DFT results

formula  symmetry  case  functional  remark  Debye temperature Θ_D from the average sound velocity [K]  experiment
CdMnTe2  I-42d, #122  -  SevenNet-l3i5 (machine-learned potential)  not the ground state  155.2  -
Al3PAs2  Imm2, #44  -  GFN1-xTB (tight binding)  -  367.5  -
SnSi2  I-4m2, #119  -  DFT (r2SCAN)  -  398.8  -
AgAl  R-3m, #166  -  DFT (r2SCAN)  -  268.9  -
Ga3P2Sb  I-4m2  -  PBE+D3  -  337.7  -
wurtzite GaN  -  -  DFT (LDA)  -  627.2  Debye temperature = 600 K (298 K)
MgB2  P6/mmm  on the lattice of HoB2  DFT (r2SCAN)  -  792.2  unstrained MgB2 (AlB2 type, P6/mmm): Debye temperature = 750 K (calorimetric, specific heat)
Al4PAs2Sb  Pm, #6  -  PET-MAD-S 1.6 (machine-learned potential)  -  374.0  -